DFT results

Formula	Symmetry	Case	Functional	Mean outward shift of the defect site's first shell of neighbours [Å]	Largest shift of a host atom [Å]
CaF2-type cobalt disilicide	-	neutral silicon vacancy (V_Si), 48-atom cell	DFT (LDA)	-0.108	0.108
trigonal Al₂GaSb₃	P3m1	neutral gallium vacancy (V_Ga), 24-atom cell	DFT-PBEsol	-0.296	0.387
tetragonal GeSi₅N₈	I-4	neutral nitrogen vacancy (V_N) (next to 3 Si), 28-atom cell	DFT-PBEsol	-0.059	0.194
tetragonal MoWGeSi₃	P4mm	neutral tungsten-on-germanium antisite defect (W_Ge), 24-atom cell	DFT-PBEsol	0.001	0.026
monoclinic GaIn₂Al₂P₅	Pm	neutral phosphorus vacancy (V_P) (site 8 of 10), 40-atom cell	DFT-PBE	-0.174	0.538
tetragonal NbTiC₂	P4/mmm	neutral titanium vacancy (V_Ti), 32-atom cell	DFT-PBEsol	0.074	0.081
hexagonal Ti₅Ge₃	P6₃/mcm	neutral titanium vacancy (V_Ti) (8-fold site), 32-atom cell	DFT-PBEsol	-0.064	0.095
monoclinic Al₂GaInO₆	Cm	neutral aluminum vacancy (V_Al) (site 2 of 2), 30-atom cell	DFT (LDA)	0.185	0.404